Si(100)-(2×1), with one F on each dimer atom, etch step (*Si)2(*SiF)SiF + HF(g) → (*Si)(*SiF)SiF2 + *SiH (HF breaking the Si-Si back bond), 1.18 nm² cell by ωB97M-V//r2SCAN+rVV10 (remark: not checked against measurements) → adsorption energy E_ads prior to reaction, with negative values for exothermic adsorption -0.41 eV, ΔE_rxn (separated reactants → product) -0.83 eV